Simulation summary

With TASK, we obtain for an O vacancy near the interface of amorphous HfO2 on amorphous In3GaZn2O8 (2.8 Å into the amorphous In3GaZn2O8 from interface 2, at a site bonded to 3 In + 1 Zn) (remark: one site in one model; the glass itself may hold the carrier; a lower structure may be missing; the same calculation in HSE06 missed its lab check) a transition level above valence band of amorphous In3GaZn2O8 (+2/0) of 1.44 eV.

Calculations on near-interfacial V_O in an amorphous Al₂O₃/In₃GaZn₂O₈ bilayer, both layers amorphous (interface 1, depth 6.8 Å into a-In₃GaZn₂O₈, CN(Ga) = 1, CN(In) = 1, CN(Zn) = 2) with TASK (remark: one site in one model; a metastable level in HSE06; the glass itself may hold the carrier; includes a wider rearrangement of the stack; not converged with the cell's size; an unsure charge correction; a lower structure may be missing; the same calculation in HSE06 missed its lab check) yield a transition level above valence band of amorphous In3GaZn2O8 (+2/+1) of 1.22 eV.